DFT results

Q: What does DFT (PBEsol) give for KLaTi2O6 [I-42m, tetragonal]?
A: The ΔHf is -3.13 eV atom⁻¹.

Q: What does PET-OMat-S (machine-learned potential) give for GdYAs2 [R-3m, rhombohedral]?
A: The ΔHf is -1.55 eV atom⁻¹.

Q: What does DFT (PBEsol) give for NbSe2 [I41/amd, tetragonal]?
A: The ΔHf is -0.65 eV atom⁻¹.

Task: estimate the PBE+U result for Zn2Fe3NiO8 [R-3m, rhombohedral].
Answer: ΔHf -1.62 eV atom⁻¹

Q: What does DFT (PBEsol) give for Ca2Hg2CTe [P-6, hexagonal] (remark: doubtful: it includes the strain energy of another functional's geometry)?
A: The ΔHf is 0.00 eV atom⁻¹.

Task: estimate the DFT (PBE) result for HfTiSiGe [Pmm2].
Answer: ΔHf -0.45 eV atom⁻¹

Task: estimate the MACE-MPA-0 (machine-learned potential) result for cubic perovskite PbSnO3 (relaxed from Pm-3m).
Answer: ΔHf -1.50 eV atom⁻¹

Task: estimate the DFT (PBE) result for LiNbSe3 [R3c, rhombohedral].
Answer: ΔHf -0.76 eV atom⁻¹

Q: What does DFT (r2SCAN) give for WMoGeSi3 [Cm]?
A: The ΔHf is -0.27 eV atom⁻¹.

Q: What does MACE-MPA-0 (machine-learned potential) give for TlBiTeSe [C2/m, monoclinic]?
A: The ΔHf is -0.40 eV atom⁻¹.

Task: estimate the MACE-MPA-0 (machine-learned potential) result for La2GaAlO6 [P4/mbm].
Answer: ΔHf -3.14 eV atom⁻¹

Q: What does PET-OMat-S (machine-learned potential) give for Ti4Ir7Co [C2/m, monoclinic]?
A: The ΔHf is -0.41 eV atom⁻¹.